Simulation summary

Within binary-encounter-Bethe (BEB) theory on Hartree-Fock orbitals with an ωB97M-V threshold, gaseous SiMe2Br (name: bromodimethylsilicon) (remark: not checked against measurements) is found to have a total cross section for ionization by electron impact at 50 eV of 12.8 Å², a total cross section for ionization by electron impact at 70 eV of 13.1 Å², a total cross section for ionization by electron impact at 100 eV of 12.4 Å², a total cross section for ionization by electron impact at 200 eV of 9.43 Å², a total cross section for ionization by electron impact at 500 eV of 5.33 Å² and a total cross section for ionization by electron impact at 1000 eV of 3.18 Å².

The reaction OH* + CF3COOH → O2CCF3* + H2O (surface group's replacement) on hydroxylated α-cristobalite SiO2(101) with 4.9 single silanols per nm² (1.63 nm² cell) was studied in r²SCAN+rVV10, where its length of the newly formed Si-O bond in the product equals 1.68 Å.

Within LAK on r²SCAN geometries, a Zn atom (bonded to 6 O; 2.58 Å from the defect) at interstitial H (charge +1; as a hydroxyl; nearest metals Zn at 2.3 Å, Zn at 2.3 Å, Zn at 2.6 Å, Zn at 2.6 Å and In at 2.8 Å) in amorphous InGaZnO4 (remark: such values missed their lab check; a learned potential made the glass) is found to have a QCC C_Q for Zn-67 of -23.0 MHz.

ZnO (hexagonal, P63mc) with 6.25% Sb occupancy on the Zn site (2.6×10²¹ cm⁻³) (periodic array of neutral dopants, at the undoped r2SCAN lattice, site symmetry 1, no spin-orbit coupling) was studied in r2SCAN (remark: the same calculation in HSE06 missed its lab check; another form is close in energy, and other methods may prefer it; the mass is rough, as the band is strongly mixed), where its electron conductivity effective mass equals 0.738 m_e and its bare plasma frequency ω_p equals 2.22 eV.

Within dielectric-dependent range-separated hybrid r²SCAN, La on Mo's site in free-standing monolayer 2H-MoS2 (remark: a further charge may be stable) is found to have a stable charge state, max. of 1 e and a most negative stable charge state of -2 e.

C on Si's site next to C on Si's site in beta-Si3N4 (space group P63/m) (charge -4, C1 but nearly Cs symmetry, local vibrational mode: the highest of 5 found about its light atoms, an asymmetric N-C-C stretch) was studied in r2SCAN (remark: the structure may be metastable in r2SCAN; further local modes may be missing), where its ω_harm equals 2244 cm⁻¹, its harmonic frequency with both ¹²C atoms of the defect replaced by ¹³C equals 2179 cm⁻¹ and its mode wavenumber in the harmonic approximation (one N 1.19 Å from the defect's C labelled as ¹⁵N rather than ¹⁴N) equals 2225 cm⁻¹.

The etch step (*Si)SiCl3 + HF(g) + H2O(g) → *SiH + H2O(g) + SiCl3F(g) (HF breaking the last Si-Si back bond, with H2O as the proton's relay) on Si(111), with one H on each top Si atom (1.15 nm² cell) was studied in rev-vdW-DF2//r²SCAN+rVV10 (remark: r2SCAN+rVV10 missed its lab check on barriers; a higher saddle may lie on the way; the saddle covers only a later part of the step; the saddle covers only part of the step), where its reverse activation energy from the adsorbed products equals 2.39 eV.

Within transition-state theory on ωB97M-V//r²SCAN+rVV10, the reaction W(CO)6 → W(CO)5* + CO on amorphous Al2O3 with 7.2 OH per nm² (1.11 nm² cell, gas at 10 Pa) (remark: r2SCAN+rVV10 missed its lab check on sticking probabilities; includes a surface proton's move; one patch of a glass that a learned potential made; other bonds change too; the slab has a lower form) is found to have an activation energy for reaction out of the adsorbed state from the Arrhenius equation at 250 °C of 1.42 eV and a log10 of the first-order rate constant for reaction of the adsorbed species, in s⁻¹, at 250 °C of -0.8.

Within r²SCAN+rVV10, one Ne atom on free-standing monolayer h-BN with a ten-atom hole (two fused rings) whose 8 rim atoms each carry one H (the relaxed defect's two sides differ, and one is called the upper, in its physisorption well on the upper side) is found to have a height above the sheet's mid-plane of 1.61 Å, a lateral distance from the defect center of 0.49 Å, a Bader charge on Ne of -0.01 e, a nearest-neighbour Ne(guest)–H(sheet) separation of 2.65 Å, a nearest-neighbour Ne(guest)–N(sheet) separation of 3.29 Å and a maximum atomic displacement in the sheet of 0.22 Å.

BOC(CH3)(CHC(CH3)(O))_ad → acac_ad + B_ad on ruthenium (10-15) (acac: acetylacetonate) was studied in optB88-vdW//rev-vdW-DF2 (remark: not checked against measurements), where its ΔE_rxn (species adsorbed separately) equals 0.11 eV.

the gas-phase dissociation MoOCl(NMe2)⁺ → MoO(NMe2) + Cl⁺ was studied in ωB97M-V//ωB97X-D3(BJ) (remark: not checked against measurements), where its dissociation energy D_0 equals 9.98 eV.

Within rev-vdW-DF2, an ordered monolayer of the sulfonic acid C10H5F17O3S (R-SO3H → RSO3* + ½ H2, R = 1H,1H,2H,2H-perfluorodecyl) on pristine W(110) (3.54 molecules per nm², 1 per cell) (remark: not checked against measurements) is found to have an average reaction energy per adsorbate (uncoated surface and gas as reference, negative = favourable) of -3.03 eV, a monolayer formation energy per unit area from the uncoated surface and the gas (negative if favourable) of -10.7 eV/nm² and a φ (uncoated substrate) of 5.07 eV.

Within r²SCAN+rVV10//rev-vdW-DF2, the reaction Ni(iPr-dad)* → Ni(CH3CH(CH2)NCHCHNCH(CH3)CH3)* + H* on Ni-terminated δ-Ni2Si(100) (axes b < a < c) (iPr-dad: 1,4-diisopropyl-1,4-diazabutadiene) (remark: this method puts whole depositions too far uphill) is found to have a ΔE_rxn (species adsorbed separately) of 0.57 eV.

interstitial O2 in a-InGaZnO with In:Ga:Zn = 3:2:1 (mean over sites beside voids) was studied in HSE06 (relaxed in HSE06) (remark: a learned potential made the glass; not checked against measurements, and a related check on crystals missed), where its effective correlation energy U equals 0.27 eV.

the reaction TiCl4* + Si* → TiCl3* + SiCl* on Si-terminated C54-TiSi2(111) precovered with 8.8 Si per nm² (1.36 nm² cell) was studied in harmonic transition-state theory on optB88-vdW//rev-vdW-DF2 (remark: the same calculation in rev-vdW-DF2 missed its lab check on clean surfaces' barriers; the barrier may be too low, as DFT didn't follow the whole path; DFT didn't follow the whole path; may be too fast, as any rise to the separated fragments isn't counted), where its log10(k_f/s⁻¹) at 200 °C, per site at unit coverages equals 10.0, its log10(k_f/s⁻¹) at 300 °C, per site at unit coverages equals 10.3 and its log10(k_f/s⁻¹) at 400 °C, per site at unit coverages equals 10.6.

Within r2SCAN, an O vacancy filled by one H in amorphous In-Ga-Zn oxide, In:Ga:Zn atomic ratio 1:1:4 (charge 0, with H bonded to Zn at 1.60 Å, Zn at 1.89 Å, and 2.78 Å from the nearest O) (remark: a learned potential made the glass) is found to have a Bader charge of H of -0.41 e.

Hg at the Zr position (Hg_Zr) in monoclinic ZrO2 (space group P21/c, no. 14) (net spin 0 μB at charge 0 and 1 μB at charge -1, in a metastable form at charge -1) was studied in HISS (remark: one charge is never the lowest (negative U); the host also self-traps holes; such values missed their lab check), where its vertical emission energy for radiative hole capture at charge state -1 equals 3.14 eV and its vertical valence-band-to-defect transition energy, initial charge 0 equals 6.11 eV.

NiCp adsorbed on Ni(111) was studied in rev-vdW-DF2 (remark: this method missed its lab check), where its energy of formation from Ni(s), CH4(g) and H2(g) equals 5.19 eV.

Within r2SCAN, an O vacancy defect (Vac_O) in antiferrodistortive SrTiO3 (charge +2, on the O site with 2 Ti at 1.96 Å and 4 Sr at 2.76 Å, atom: O with 2 Ti at 1.78 to 2.08 Å and 4 Sr at 2.78 to 2.83 Å, 3.9 Å from the defect) is found to have a ground-state Bader charge of O of -1.25 e and a shift in the QTAIM atomic charge of O from its value in the defect-free crystal of 0.06 e.

An O atom (bonded to H and C, and to Hf of the surface; donating an H bond to O) of intact adsorbed MeOH on clean m-HfO2(-111) (coverage 0.76 per nm²) was studied in HSE06 ΔSCF on r²SCAN+rVV10 geometries (remark: not checked against measurements), where its O 1s CLS (ref. O bonded to H and C in MeOH gas) equals -1.22 eV.

Within HSE06-D3(BJ)//r²SCAN+rVV10, the etch reaction ZnO(s) + 2 HCl(g) + TMEDA(g) → ZnCl2(TMEDA)(g) + H2O(g) (TMEDA = tetramethylethylenediamine) of bulk solid phase of ZnO (space group P63mc) (remark: only r2SCAN+rVV10 has a lab check's verdict) is found to have an overall energy of reaction per atom etched of -1.86 eV.

Within PBE0-D3(BJ)//ωB97X-D3(BJ), the gas-phase ion-pair formation e⁻ + PhEt → Ph⁻ + C2H5⁺ + e⁻ (parent molecule: ethylbenzene) (remark: not checked against measurements) is found to have a thermochemical reaction threshold ΔE(0 K) of 11.45 eV.

A Zn atom (bonded to 4 O and 1 H; to 4 O without the defect; 1.74 Å from the defect) at interstitial H (charge -1; as H on metal; nearest metals Zn at 1.7 Å, Zn at 1.7 Å, Zn at 2.9 Å, In at 2.9 Å and Zn at 3.1 Å) in indium zinc oxide (amorphous, 1 In per 3 Zn) was studied in HSE06 on r²SCAN geometries (remark: such values missed their lab check; a learned potential made the glass; usually not the lowest form at this charge), where its QCC C_Q for Zn-67 equals 24.9 MHz.

Within r2SCAN, interstitial In diffusion in monoclinic HfZrO4 (space group Pc, no. 7) (an ordered alloy, path: the lowest for long-range travel along one line, charge +1) (remark: a rival form or path lies close; it may have changed its form; not checked against measurements) is found to have a migration barrier E_m (ε_biaxial = +2%, (001) plane) of 1.382 eV.

the gas-phase dissociative electron attachment e⁻ + HfCpCl2 → HfCl2⁻ + Cp was studied in ωB97M-V//ωB97X-D3(BJ) (remark: not checked against measurements), where its thermochemical reaction threshold ΔE(0 K) equals 3.29 eV.

Within harmonic transition-state theory on rev-vdW-DF2, the reaction BH2Cl* → BH2* + Cl* on Rh(211) (remark: this method missed its lab check on barriers) is found to have a log10 of the forward rate coefficient in s⁻¹ at 200 °C of 10.3, a log10 of the forward rate coefficient in s⁻¹ at 300 °C of 10.8, a log10 of the forward rate coefficient in s⁻¹ at 400 °C of 11.1, a log10 k_b (s⁻¹ per site, unit coverages) at 300 °C of 3.6 and a base-10 logarithm of the reactive sticking coefficient at 300 °C of 0.0.

Within harmonic transition-state theory on RPBE//rev-vdW-DF2, the reaction CH3C(C)O* → CH3CC* + O* on Ru/Si-terminated CsCl-type RuSi(110) (remark: the barrier may be far too high, as the path may not begin at the reactant's lowest pose) is found to have a log10 of the forward rate coefficient in s⁻¹ at 200 °C of 4.0, a log10 of the forward rate coefficient in s⁻¹ at 300 °C of 5.7, a log10 of the forward rate coefficient in s⁻¹ at 400 °C of 6.8 and a log10 k_b (s⁻¹ per site, unit coverages) at 300 °C of 6.0.

Within rev-vdW-DF2, decomposition of adsorbed MoO(OH)Cl2 to adsorbed MoOCl2 and adsorbed OH on the Mo(321) surface (remark: further bonds break past the saddle) is found to have a Mo-O separation at the saddle point for the dissociating bond of 2.51 Å, an imaginary frequency of the transition state (magnitude, rigid slab) of 190 cm⁻¹, a net Bader charge of the adsorbate at the transition state of -1.99 e and a zero-point energy contribution to the forward activation barrier of -0.03 eV.

an adlayer of Cp on Ir(111) (1.03 nm² cell) was studied in r²SCAN+rVV10//rev-vdW-DF2 (remark: not checked against measurements), where its mean reaction energy per adsorbate for forming the adlayer from CH4(g) and H2(g), at 1.0 nm⁻² equals 4.07 eV, its mean reaction energy per adsorbate for forming the adlayer from CH4(g) and H2(g), at 1.9 nm⁻² equals 4.25 eV, its mean reaction energy per adsorbate for forming the adlayer from CH4(g) and H2(g), at 2.9 nm⁻² equals 4.45 eV and its mean reaction energy per adsorbate for forming the adlayer from CH4(g) and H2(g), at 3.9 nm⁻² equals 4.81 eV.

Within detailed balance with unit sticking on optB88-vdW//rev-vdW-DF2, Si-terminated IrSi(011) slab (axes b < a < c) carrying adsorbed SiCl3F (remark: the same calculation in rev-vdW-DF2 missed its lab check on binding energies) is found to have a log10 of the thermal desorption rate constant k_des in s⁻¹ at 200 °C of 11.0, a log10 of the thermal desorption rate constant k_des in s⁻¹ at 300 °C of 11.8 and a log10 of the thermal desorption rate constant k_des in s⁻¹ at 400 °C of 12.3.

the homogeneous gas-phase protolytic reaction between SiH2Cl2 and N2H4 producing SiH2ClNHNH2 and HCl was studied in CCSD(T)//ωB97X-D3(BJ), where its Δ_rH(298 K) equals 25.3 kJ/mol.

Within HISS, interstitial C near the interface of SiO2 with the ±c faces of 4H-SiC (0.9 Å into the amorphous SiO2 from interface 1, the Si face, (0001), of 4H-SiC against SiO2, bonded to 1 C + 1 O + 1 Si at charge +2, bonded to 1 C + 2 Si at charge -2, Fermi level at the VBM of 4H-SiC, against graphite) (remark: one site in one model; the defect moves or rebonds away from this site; not checked against measurements) is found to have a defect formation energy in charge state +2 of -1.62 eV, a defect formation energy in charge state 0 of 1.51 eV, a defect formation energy in charge state -1 of 4.26 eV and a defect formation energy in charge state -2 of 7.87 eV.